Computed values

Calculations on Al2Ca3Si3O12 [Ia-3d, #230] with HSE yield a calculated min. direct gap of 7.06 eV.